Calculated properties

Calculations on ordered LiBa0.5Sr0.5Br3 in P4/mmm, no. 123 with PET-MAD-S 1.6 (machine-learned potential) yield a GH of 18.54 GPa, a Hill-averaged Young's modulus of 46.60 GPa, an elastic stiffness coefficient c11 of 56.18 GPa, an elastic stiffness coefficient c12 of 21.09 GPa, an elastic stiffness coefficient c13 of 18.99 GPa and an elastic stiffness coefficient c33 of 56.64 GPa. Calculations on NiPd in Pm-3m with SevenNet-l3i5 (machine-learned potential) yield an E_f of 0.07 eV per atom.